clean (0001) facet of Ru, reaction MoCl5 → MoCl5* (between the inhibitors) at a full inhibitor layer of ethanol (bound by EtOH → C2H5O* + ½ H2; 5.7 per nm²), 1.57 nm² cell, gas at 10 Pa by transition-state theory on r²SCAN+rVV10 (remark: not checked against measurements; from a constrained structure, not a true saddle; the adsorbed precursor is ionized, so this holds only at about one per cell; the inhibitors move aside, over an unknown barrier; the top may be a constrained point on the way into the layer; with estimated vibrations) => Arrhenius activation energy of the reaction from the adsorbed state (400 °C) 0.28 eV, log10 of the prefactor of the reaction from the adsorbed state in s⁻¹ (400 °C) 12.2, log10 of the rate constant of the reaction from the adsorbed state in s⁻¹ (400 °C) 10.1
methylated amorphous SiO2 (a model of SiOCH), with 2.8 Si-CH3 and 1.4 OH per nm², reaction Ru(tmm)(CO)3 → Ru(tmm)(CO)2* + CO (Ru(tmm)(CO)3 = tricarbonyl(trimethylenemethane)ruthenium) at a full inhibitor layer of butyl(dimethylamino)dimethylsilane (bound by SiMe2(nBu)(NMe2) + H* → SiC6H15* + C2H7N; 0.7 per nm²), 1.45 nm² cell, gas at 10 Pa by transition-state theory on HSE06-D3(BJ)//r²SCAN+rVV10 (remark: not checked against measurements; from a constrained structure, not a true saddle; one patch of a glass that a learned potential made; the slab may have a lower form; with estimated vibrations) => Arrhenius activation energy of the reaction from the adsorbed state (250 °C) 1.96 eV, log10 of the rate constant of the reaction from the adsorbed state in s⁻¹ (250 °C) -5.8, log10 of the reverse rate constant in s⁻¹ (250 °C) 12.6, log10 of the reaction probability per collision (250 °C) -18.7
amorphous HfO$_2$ with 6.7 OH/nm², reaction O-H* + Hf(NMe2)4 → O-Hf(NMe2)3* + HNMe2 (Hf(NMe2)4 = tetrakis(dimethylamido)hafnium) at a full inhibitor layer of pivalic acid (bound by tBuCOOH + OH* → C5H9O2* + H2O; 3.3 per nm²), 1.19 nm² cell, gas at 10 Pa by transition-state theory on HSE06-D3(BJ)//r²SCAN+rVV10 (remark: not checked against measurements; a surface atom is drawn up, over an unknown barrier; an unconfirmed saddle; one patch of a glass that a learned potential made; with estimated vibrations) => Arrhenius activation energy of the reaction from the adsorbed state (250 °C) 2.56 eV, log10 of the rate constant of the reaction from the adsorbed state in s⁻¹ (250 °C) -14.7, log10 of the reverse rate constant in s⁻¹ (250 °C) 7.4, log10 of the reaction probability per collision (250 °C) -28.5
clean (110) facet of W, reaction Hf(NMe2)4 → C8H23HfN4* + H* (by C-H scission; Hf(NMe2)4 = tetrakis(dimethylamido)hafnium) at a full inhibitor layer of iodoethane (bound by EtI → C2H4* + I* + ½ H2; 2.7 per nm²), 1.48 nm² cell, gas at 10 Pa by transition-state theory on r²SCAN+rVV10 (remark: not checked against measurements; the inhibitors move aside, over an unknown barrier; with estimated vibrations) => Arrhenius activation energy of the reaction from the adsorbed state (250 °C) 1.12 eV, log10 of the prefactor of the reaction from the adsorbed state in s⁻¹ (250 °C) 8.5, log10 of the rate constant of the reaction from the adsorbed state in s⁻¹ (250 °C) -2.3, log10 of the reverse rate constant in s⁻¹ (250 °C) 6.4, log10 of the reaction probability per collision (250 °C) -14.6
amorphous Si$_3$N$_4$ surface with 4.3 F atoms and 4.3 NH groups per nm², reaction aniline → NHPh* + H* (by N-H scission, opening one of the surface's Si-N bonds), 1.16 nm² cell, gas at 10 Pa by transition-state theory on ωB97M-V//r²SCAN+rVV10 (remark: r2SCAN+rVV10 missed its lab check on sticking probabilities; its edge-sharing tetrahedra may be unusually reactive; one patch of a glass that a learned potential made; the slab has a lower form) => Arrhenius activation energy of the reaction from the adsorbed state (250 °C) 1.15 eV, log10 of the rate constant of the reaction from the adsorbed state in s⁻¹ (250 °C) 1.8, log10 of the reverse rate constant in s⁻¹ (250 °C) -1.9, log10 of the forward rate per site in s⁻¹, ignoring the reverse reaction (250 °C) -4.1
bare TiN(100), reaction APTES → Si(OEt)2(C3H8N)* + OEt* (APTES = (3-aminopropyl)triethoxysilane), 1.16 nm² cell, gas at 10 Pa by transition-state theory on rev-vdW-DF2//r²SCAN+rVV10 (remark: this method missed its lab check on sticking probabilities; crowded by its periodic images) => Arrhenius activation energy of the reaction from the adsorbed state (250 °C) 0.76 eV, log10 of the rate constant of the reaction from the adsorbed state in s⁻¹ (250 °C) 7.2, log10 of the forward rate per site in s⁻¹, ignoring the reverse reaction (250 °C) 4.2
bare noncrystalline Al$_2$O$_3$, reaction MoCl5 → MoCl4* + Cl* at a full inhibitor layer of (dimethylamino)trimethylsilane (bound by SiMe3(NMe2) → SiC4H12N* + CH3*; 0.9 per nm²), 1.11 nm² cell, gas at 10 Pa by transition-state theory on HSE06-D3(BJ)//r²SCAN+rVV10 (remark: not checked against measurements; an unconfirmed saddle; one patch of a glass that a learned potential made; with estimated vibrations) => Arrhenius activation energy of the reaction from the adsorbed state (400 °C) 0.54 eV, log10 of the rate constant of the reaction from the adsorbed state in s⁻¹ (400 °C) 9.1, log10 of the reverse rate constant in s⁻¹ (400 °C) 6.8, log10 of the forward rate per site in s⁻¹, ignoring the reverse reaction (400 °C) 4.1